Computed values

At the r2SCAN+rVV10+SOC level, the (010) surface of VWMo2Si8 (Cmm2) (11.7 Å film) shows a mean density of states in a window of roughly ±0.2 eV centred on E<sub>F</sub> of 0.481 states/eV per atom.
According to r2SCAN, the (100) surface of ScHfSn (P4/nmm) (10.5 Å film) has a mean density of states in a window of roughly ±0.2 eV centred on E<sub>F</sub> of 1.013 states/eV per atom.
According to HISS, In<sub>2</sub>Cu<sub>3</sub>Pd<sub>4</sub> (C2/m) has a mean density of states in a window of roughly ±0.2 eV centred on E<sub>F</sub> of 0.252 states/eV per atom.
According to LDA, the (001) surface of Ca4IrZn (C2/c) (8.2 Å film) has a mean density of states in a window of roughly ±0.2 eV centred on E<sub>F</sub> of 0.763 states/eV per atom.
According to PBEsol, a (110) film of LaO (thickness ≈ 10 Å) has a mean density of states in a window of roughly ±0.2 eV centred on E<sub>F</sub> of 0.753 states/eV per atom.
At the r2SCAN level, ScIBr (P2<sub>1</sub>/m) shows a mean density of states in a window of roughly ±0.2 eV centred on E<sub>F</sub> of 0.665 states/eV per atom.
According to PBEsol, the (010) surface of In4Bi (C2/m) (9.4 Å film) has a mean density of states in a window of roughly ±0.2 eV centred on E<sub>F</sub> of 0.511 states/eV per atom.
According to SG4, L10 HgPt(110) (film thickness 16.8 Å) (remark: doubtful) has a mean density of states in a window of roughly ±0.2 eV centred on E<sub>F</sub> of 0.347 states/eV per atom.
According to LDA, Sn<sub>4</sub>Cu (P4/nbm) has a mean density of states in a window of roughly ±0.2 eV centred on E<sub>F</sub> of 0.404 states/eV per atom.
According to PBEsol, Y2SnN (P63/mmc) has a mean density of states in a window of roughly ±0.2 eV centred on E<sub>F</sub> of 0.292 states/eV per atom, a Hill shear modulus of 63.16 GPa, an E<sub>Hill</sub> of 156.7 GPa, an elastic stiffness coefficient c<sub>11</sub> of 179.2 GPa, an elastic stiffness coefficient c<sub>12</sub> of 56.38 GPa and an elastic stiffness coefficient c<sub>13</sub> of 60.20 GPa.
At the r2SCAN+SOC level, Ga<sub>2</sub>Zn<sub>3</sub>Ag<sub>2</sub>(100) (C2/m) (film thickness 17.3 Å) shows a mean density of states in a window of roughly ±0.2 eV centred on E<sub>F</sub> of 0.300 states/eV per atom.
At the PBEsol level, AuPdCa<sub>2</sub>(110) (Fm-3m) (film thickness 5.0 Å) (remark: doubtful) shows a mean density of states in a window of roughly ±0.2 eV centred on E<sub>F</sub> of 0.462 states/eV per atom.
At the HSE06 level, the (10-11) surface of Mg2Rh3Ge2 (R-3m) (3.6 Å film) shows a mean density of states in a window of roughly ±0.2 eV centred on E<sub>F</sub> of 0.504 states/eV per atom.
At the HSE06 level, Ti3Pd2 (P4/mmm) shows a mean density of states in a window of roughly ±0.2 eV centred on E<sub>F</sub> of 0.608 states/eV per atom, a spin polarization near the Fermi level of 10.74 % and a maximum site-projected spin moment of 1.099 μ_B.
At the PBEsol level, the (100) surface of Zr4TaC4 (I4/m) (10.9 Å film) shows a mean density of states in a window of roughly ±0.2 eV centred on E<sub>F</sub> of 0.482 states/eV per atom.
According to LDA, SnAuCu(100) (I4/mmm) (film thickness 4.1 Å) (remark: doubtful) has a mean density of states in a window of roughly ±0.2 eV centred on E<sub>F</sub> of 0.419 states/eV per atom.
At the r2SCAN level, AlNiPdHf(11-20) (P-3m1) (film thickness 10.4 Å) shows a mean density of states in a window of roughly ±0.2 eV centred on E<sub>F</sub> of 0.577 states/eV per atom.
At the r2SCAN+SOC level, PtCaGe(001) (P2<sub>1</sub>/c) (film thickness 10.5 Å) shows a mean density of states in a window of roughly ±0.2 eV centred on E<sub>F</sub> of 0.515 states/eV per atom.
According to r2SCAN, the (11-20) surface of TiMoAlC (P63mc) (7.5 Å film) has a mean density of states in a window of roughly ±0.2 eV centred on E<sub>F</sub> of 0.536 states/eV per atom.
At the HSEsol level, a (100) film of Rh<sub>8</sub>Ru (~8 Å slab cut parallel to the {110} planes of the cubic parent structure) shows a mean density of states in a window of roughly ±0.2 eV centred on E<sub>F</sub> of 0.772 states/eV per atom.
At the PBEsol level, Ni<sub>4</sub>HfP<sub>2</sub>(001) (P4<sub>2</sub>/mnm) (film thickness 7.1 Å) shows a mean density of states in a window of roughly ±0.2 eV centred on E<sub>F</sub> of 0.707 states/eV per atom.
According to rev-vdW-DF2, the (010) surface of HfPt3Pd4 (Immm) (9.9 Å film) has a mean density of states in a window of roughly ±0.2 eV centred on E<sub>F</sub> of 0.872 states/eV per atom.
At the PBEsol level, the (11-20) surface of CoNi (P-6m2) (4.9 Å film) shows a mean density of states in a window of roughly ±0.2 eV centred on E<sub>F</sub> of 1.429 states/eV per atom, a spin polarization near the Fermi level of -76.08 % and a maximum site-projected spin moment of 1.977 μ_B.
At the HISS level, the (110) surface of Fe2CoPtB2 (Fmm2) (7.4 Å film) (remark: doubtful: the run may have ended in a false, metastable or unconverged electronic or spin state) shows a mean density of states in a window of roughly ±0.2 eV centred on E<sub>F</sub> of 0.177 states/eV per atom, a spin polarization near the Fermi level of 40.45 % and a maximum site-projected spin moment of 3.279 μ_B.
At the LDA level, a sheet of Ga<sub>2</sub>Mn<sub>2</sub>Se<sub>5</sub> (P-3m1) (2L) (remark: not the ground state) shows a mean density of states in a window of roughly ±0.2 eV centred on E<sub>F</sub> of 0.284 states/eV per atom and a maximum site-projected spin moment of 4.078 μ_B.
According to HISS, a (100) film of WTa<sub>4</sub> (~7 Å slab cut parallel to the {210} planes of the cubic parent structure) has a mean density of states in a window of roughly ±0.2 eV centred on E<sub>F</sub> of 0.664 states/eV per atom.
According to r2SCAN+D3(BJ)-ATM, AlB<sub>2</sub>(10-11) (P6/mmm) (film thickness 18.3 Å) has a mean density of states in a window of roughly ±0.2 eV centred on E<sub>F</sub> of 0.089 states/eV per atom.
According to PBEsol, a (001) film of Ca3InGa (about 8 Å thick ({110} on the underlying tetragonal axes), with Li for the outermost Ca) has a mean density of states in a window of roughly ±0.2 eV centred on E<sub>F</sub> of 0.535 states/eV per atom.
At the r2SCAN level, Sn<sub>6</sub>CuAu<sub>3</sub>Pd<sub>2</sub>(10-10) (P-3m1) (film thickness 10.9 Å) shows a mean density of states in a window of roughly ±0.2 eV centred on E<sub>F</sub> of 0.468 states/eV per atom.
At the r2SCAN level, the (001) surface of SrPd5Bi2 (Immm) (17.2 Å film) shows a mean density of states in a window of roughly ±0.2 eV centred on E<sub>F</sub> of 0.587 states/eV per atom.
According to r2SCAN, NbTaC<sub>2</sub>(11-20) (R3m) (film thickness 6.2 Å) has a mean density of states in a window of roughly ±0.2 eV centred on E<sub>F</sub> of 0.368 states/eV per atom.
At the HSEsol level, AuPtW(100) (P4/nmm) (film thickness 4.2 Å) (remark: doubtful) shows a mean density of states in a window of roughly ±0.2 eV centred on E<sub>F</sub> of 0.400 states/eV per atom.